Calculated properties

| crystal | symmetry | system | method | remark | result |
|---|---|---|---|---|---|
| CH<sub>2</sub>CHCH<sub>2</sub>* → CH<sub>2</sub>CHCH* + H* on Si-precovered Co/Si-terminated CoSi(100) (13.7 Si/nm²) | - | supercell area of 1.17 nm² | harmonic transition-state theory on optB88-vdW//rev-vdW-DF2 | the same calculation in rev-vdW-DF2 missed its lab check on clean surfaces' barriers; the surface itself rearranges; the layer rearranges into a higher form than its reference, and a lower one may exist | log10(k<sub>1</sub>/s⁻¹), forward step, T = 200 °C -6.2; log10(k<sub>1</sub>/s⁻¹), forward step, T = 300 °C -2.8; log10(k<sub>1</sub>/s⁻¹), forward step, T = 400 °C -0.3; log10 of the backward rate constant in site⁻¹ s⁻¹ at 300 °C and unit coverages -4.4 |
| decomposition of surface-bound Ni(C<sub>2</sub>H<sub>5</sub>)Cl to surface-bound NiCl and C<sub>2</sub>H<sub>5</sub> on aluminum-terminated Ni<sub>2</sub>Al<sub>3</sub>(10-11) | - | - | optB88-vdW//rev-vdW-DF2 | the same calculation in rev-vdW-DF2 missed its lab check | E<sub>TS</sub> − E<sub>IS</sub>, with the adsorbed reactant as initial state 0.52 eV |
| pristine InP (110) facet | - | Mo atom (bonded to 2 O and 2 Cl, and to P of the surface) of intact adsorbed MoO2Cl2, surface coverage 0.68 nm⁻² | HSE06 ΔSCF on r2SCAN+rVV10 geometries | not checked against measurements; less sure, as electrons probably drifted into a level that the hole pulls down; less sure for a transition metal in a compound | Mo 3d5/2 binding energy minus that of Mo coordinated by 2 O and 2 Cl in gas-phase MoO<sub>2</sub>Cl<sub>2</sub> -3.24 eV |
| wurtzite-type Ga<sub>0.67</sub>Sc<sub>0.33</sub>N(0001) capacitor with N-terminated VN(111) electrodes at zero bias | - | monodomain layer 8 cation planes thick, lower-fraction cation ordered into zigzag chains, abrupt junctions, B1-phase VN strained to be commensurate with the layer, plane index rising toward the interface P points to | r2SCAN+rVV10 | not checked against measurements; an electrode reconstructed | layer-projected DOS at the Fermi energy, cation layer 1 0.0089 per eV per cation; layer-projected DOS at the Fermi energy, cation layer 2 0.0012 per eV per cation; layer-projected DOS at the Fermi energy, cation layer 3 0.00022 per eV per cation; layer-projected DOS at the Fermi energy, cation layer 4 5.4e-05 per eV per cation; layer-projected DOS at the Fermi energy, cation layer 5 8.2e-05 per eV per cation; layer-projected DOS at the Fermi energy, cation layer 6 0.00030 per eV per cation |
| twofold-coordinated N with a dangling bond (bonded to two Si) near the Si<sub>3</sub>N<sub>4</sub>/Si(001) interface | - | 3.0 Å into the amorphous Si3N4 from interface 1, total charge 0, reaction: N-H + H′2 → N-H′ + HH′ | RPBE + transition-state theory with a kT/h prefactor | one path at one site in one model; not checked against measurements | log₁₀ of the forward reaction rate (s⁻¹) including zero-point energy at 125 °C -12.3; log₁₀ of the forward reaction rate (s⁻¹) including zero-point energy at 400 °C -1.8 |
| gas-phase oxidative addition Ru(CH3)Cp(CO) + CH4 → RuH(CH3)2Cp(CO) | - | - | ωB97M-V on a saddle from the learned potential OrbMol-v2 | not checked against measurements; DFT didn't confirm this saddle | E<sub>el</sub>(TS) − E<sub>el</sub>(separated reactants) for singlet step 1 of 2 -10.6 kJ mol⁻¹ |
| gas-phase ligand exchange MoCp2Cl2 + Al(CH3)3 → Mo(CH3)Cp2Cl + Al(CH3)2Cl | - | - | r2SCAN-D4//ωB97X-D3(BJ) | not checked against measurements; spin-contaminated; a far lower saddle may exist | singlet TS enthalpy relative to isolated reactants (T = 298 K) 17.6 kJ mol⁻¹ |
| indium zinc oxide (amorphous, 1 In per 5 Zn) | - | O atom (of a hydroxyl; neighbours Zn at 2.01 Å (which has 4 O), Zn at 2.10 Å (5 O), Zn at 2.11 Å (4 O); H at 0.974 Å; 0.97 Å from the defect) at interstitial H (charge -1; as a hydroxyl; nearest metals Zn at 2.4 Å, Zn at 2.4 Å, Zn at 2.6 Å, Zn at 2.8 Å and In at 2.9 Å) | LAK ΔSCF on r2SCAN geometries | a learned potential made the glass; it may ionize in a larger cell; metals trap two of the electrons, and in HSE06 such forms are almost never as stable as charge +1; without the cell's charged background, about 0.2 eV higher per unit of positive charge | ΔBE(O 1s) relative to the O mean in the defect-free film 1.88 eV |
| N-terminated ε-TaN(10-11) with one Ta atom 3.3 Å below the surface replaced by Pt | - | - | rev-vdW-DF2 | this method missed its lab check on pure metals | ΔE<sub>sub</sub> (Pt from Pt(s), Ta to Ta(s)) 3.89 eV |
| Zn2SnO4 | P4122 | F on O's site, on the 8d site with 3 Zn + 1 Sn neighbours at a mean 2.04 Å | r2SCAN with HSE06 band edges + a hydrogenic model with r2SCAN's band mass | the host's gap may be too narrow; this method missed its lab check | (+1/0) level relative to the valence band maximum 3.24 eV; (+1/0) level's depth below the conduction band minimum 0.03 eV |
| tetragonal SrTiO3 | I4/mcm | Cd on Ti's site, charge -1, spin 1/2, about C1 symmetry, nucleus: O with 1 Ti at 1.79 Å, 1 Cd at 2.15 Å and 4 Sr at 2.62 to 2.99 Å, 4.87 Å from the atom with the most spin | DD-PBE0 on HSE06 geometries | this charge is never the stable one; some of the distortion may be the host's own | ¹⁷O hyperfine coupling (A<sub>xx</sub> + A<sub>yy</sub> + A<sub>zz</sub>)/3 -4.50 MHz; electron–nuclear dipolar coupling constant T for ¹⁷O (A∥ = A<sub>iso</sub> + 2T) -2.31 MHz; ¹⁷O quadrupole coupling constant -0.93 MHz; spin-up minus spin-down electron count in the atom's Voronoi cell 0.012 electrons |
| ZrO<sub>2</sub> | P2<sub>1</sub>/c | baddeleyite cell with a < b < c and β = 99°, tensile strain along [001] under uniaxial-stress conditions | RPBE | the same calculation in r2SCAN missed its lab check; the functionals may not fail in the same way | theoretical tensile strength, taken at the first true-stress peak 8.16 GPa |
| InF<sub>3</sub> surface with (01-12) orientation | - | ligand transfer F* + HI → I* + HF, which hands I to a top In atom (originally bonded to 6 F), 1.17 nm² supercell | r2SCAN+rVV10 | not checked against measurements | ΔE<sub>ads</sub> before reaction (negative if bound) -0.44 eV; ΔE (separated reactants → separated products) -0.60 eV; reaction energy with products still adsorbed, relative to the separated reactants -1.14 eV; reaction energy of the product desorption step 0.55 eV |
| polar o-phase (Pca21) Hf<sub>0.5</sub>Zr<sub>0.5</sub>O<sub>2</sub> (111) layer between two grounded Pt (111) contacts | - | 6 cation planes thick, ordered alloy, fcc Pt strained to fit the film, abrupt single-domain model, polarization counted from cubic fluorite, with Ta in place of all the outermost cations and 1/2 O added for each outermost cation at its top interface | PBEsol with a finer k-mesh on r2SCAN+rVV10 geometries | not checked against measurements; an electrode reconstructed | energy difference between polarization states (up minus down) -0.01 J m⁻² |
| SiH3(NMe2) adsorbed on bare diamond(100), with symmetric dimers (2×1) | - | coverage 0.99 per nm², intact | ωB97M-V//r2SCAN+rVV10 | the same calculation in r2SCAN+rVV10 missed its lab check; at best metastable, as a reacted form is lower in r2SCAN+rVV10 | binding energy to the surface (negative if bound) -0.57 eV |
| gaseous CuMe | - | name: methylcopper | binary-encounter-Bethe (BEB) theory on G0W0 levels//ωB97X-D3(BJ) | not checked against measurements | Maxwellian electron-impact ionization rate coefficient at T<sub>e</sub> = 2 eV 3e-16 m³/s; Maxwellian electron-impact ionization rate coefficient at T<sub>e</sub> = 3 eV 2e-15 m³/s; Maxwellian electron-impact ionization rate coefficient at T<sub>e</sub> = 5 eV 1.1e-14 m³/s; Maxwellian electron-impact ionization rate coefficient at T<sub>e</sub> = 10 eV 5.3e-14 m³/s |